First-principles data

| compound | symmetry | system | theory | remark | result |
|---|---|---|---|---|---|
| elementary step CH2CHNH2* → CHCHNH2* + H* at the Al/Ni-terminated (110) surface of NiAl | - | - | rev-vdW-DF2 | not checked against measurements | reaction energy (each species adsorbed separately) 0.05 eV |
| gas-phase dissociative electron attachment e⁻ + SiEt2 → SiEt⁻ + C2H5 | - | - | CCSD(T)//ωB97X-D3(BJ) | not checked against measurements | thermochemical threshold energy at 0 K 2.08 eV |
| hydroxylated β-Ga2O3(010) slab with terminal and bridging OH densities of 5.8 and 5.8 nm⁻², respectively, plus 1.5 adsorbed HF per nm² | - | removal of one surface atom as H2O(g), simulation cell with a 1.37 nm² cross-section parallel to the surface | HSE06//r²SCAN+rVV10 | not checked against measurements; an upper bound | removal energy (at the easiest site found, with any ligands taken from the surface) 0.74 eV |
| bare Mo(110) versus amorphous SiO2 with 4.1 OH per nm² | - | initial uptake of bis(tert-butylimido)bis(dimethylamido)molybdenum after the inhibitor aniline (100 Pa; a layer with a one-molecule gap in each cell wherever it stays), precursor at 10 Pa | transition-state theory on r²SCAN+rVV10 (no better than guessing on published processes) | this method missed its lab check on sticking probabilities; first steps on ideal surfaces, not a film's selectivity; one patch of a glass that a learned potential made; the limits are for a further step that takes 1 s or no time; the slab has a lower form; this approach missed its lab check on selectivity; uptake on Mo(110) is rough; uptake on SiO2 may be too high | lower limit of log10 of the uptake rate on Mo(110) over that on SiO2 (150 °C) -2.2; lower limit of log10 of the uptake rate on Mo(110) over that on SiO2 (250 °C) -6.3; lower limit of log10 of the uptake rate on Mo(110) over that on SiO2 (350 °C) -9.0; upper limit of log10 of the uptake rate on Mo(110) over that on SiO2 (150 °C) 0.0; upper limit of log10 of the uptake rate on Mo(110) over that on SiO2 (250 °C) -1.0; upper limit of log10 of the uptake rate on Mo(110) over that on SiO2 (350 °C) -2.4 |
| SiO2 on Si0.75Ge0.25(001) strained to the silicon lattice | - | Si dangling bond (backed by two Si and one Ge, a centre of the Pb family) near the interface, z = 0.9 Å into Si0.75Ge0.25, with z = 0 at interface 1 | HSE | one site in one model; this method failed its lab check on Si and SiC | vertical level above valence band of Si0.75Ge0.25 (charge 0 to -1) 1.00 eV; relaxation energy after the vertical transition (charge 0 to -1) 0.44 eV; vertical level above valence band of Si0.75Ge0.25 (charge -1 to 0) 0.12 eV; relaxation energy after the vertical transition (charge -1 to 0) 0.44 eV; mass-weighted displacement ΔQ between the charge states (0/-1) 3.3 amu^½ Å |
| zirconium monocarbide (ZrC) | Fm-3m, no. 225 | H interstitial, ground-state configuration, H adjacent to 1 C | r²SCAN | - | shortest H-C distance 1.14 Å; distance of H from the nearest ideal C site 1.08 Å |
| otherwise adsorbate-free Ge(001)-(2×1) | - | reaction PH2* → PH* + H* (decomposition of an adsorbed fragment; the group's H moves to a surface Ge atom that is two bonds from its site, and its P atom bonds to a surface Ge atom that is two bonds from its site) at the two atoms of one dimer (Ge-PH2 and Ge-H), cell cross-section 2.56 nm² parallel to the surface | HSE06-D3(BJ)//r²SCAN+rVV10 | r2SCAN+rVV10 missed its lab check on barriers; a bare dimer is flat rather than buckled in some state; a spin crossing wasn't calculated | activation barrier 1.38 eV; reverse barrier 0.76 eV |
| a-InGaO (In:Ga = 2:1) | - | O atom (bonded to 2 In and 1 Ga; 2.96 Å from the defect) at interstitial H (charge +1; as a hydroxyl; nearest metals Ga at 2.3 Å, Ga at 2.5 Å, In at 2.7 Å, In at 3.1 Å and In at 3.3 Å) | r²SCAN | not checked against measurements; a learned potential made the glass; includes a lasting rearrangement of the glass; without the cell's charged background, about 0.2 eV higher per unit of positive charge; with the core hole its sign may differ | initial-state O 1s binding-energy shift (relative to its element's mean in the defect-free film) -0.09 eV; initial-state O 1s binding-energy shift (relative to the same atom without the defect) -0.15 eV |